Calculated properties

Task: estimate the RPBE//r²SCAN+rVV10 result for the reaction O-Ni(iPr-amd)* + H2 → O-NiH* + HiPr-amd (co-reactant's ligand exchange; following O-H* + Ni(iPr-amd)2 → O-Ni(iPr-amd)* + HiPr-amd; the grafted Ni is bonded to one O and one OH of the surface; iPr-amd = N,N'-diisopropylacetamidinato) on α-cristobalite SiO2(101) with 4.9 Q3 silanols (single Si-OH) per nm² (1.63 nm² cell) (remark: r2SCAN+rVV10 missed its lab check on barriers; a spin crossing wasn't calculated; the reference surface isn't in its lowest form; the reference surface relaxed to a lower form; the saddle may be that of another motion; the surface has already gained unpaired spins).
Answer: activation barrier relative to the adsorbed state 0.62 eV